Computed values

PbSnSSe (R3m, #160), (11-20) slab, slab thickness = 6.3 Å by DFT (PBEsol) (remark: doubtful: the cells may differ in a second way, such as a distortion that only some of them made, so their differences needn't come from the stated change) -> surface formation energy 0.48 J/m^2
V4W5 (I4/mmm, #139), (100) slab, slab thickness = 9.2 Å by vdW-DF (remark: doubtful: it includes the strain energy of another functional's geometry) -> surface formation energy 3.28 J/m^2
Ti2Fe3Pt4 (C2/m), (001) surface, 15.3 Å film by MACE-MPA-0 (machine-learned potential) -> surface formation energy 2.31 J/m^2
LaNiCuGa (R3m, #160), (11-20) slab, slab thickness = 10.5 Å by r2SCAN+rVV10 -> surface formation energy 1.49 J/m^2